DFT results

Formula & Symmetry & System & Theory & Result \\
\hline
Pd5AuAg2 & Pbam & neutral Ag vacancy, 32-atom cell & GGA-PBEsol & density of states within about 0.4 eV of the Fermi level 0.937 states/eV per atom \\
triclinic Fe7Ga3 & P-1 & - & HSE06 & density of states within about 0.4 eV of the Fermi level 0.362 states/eV per atom; spin polarisation near the Fermi level -32.72 %; largest spin moment on one atom 2.902 μB \\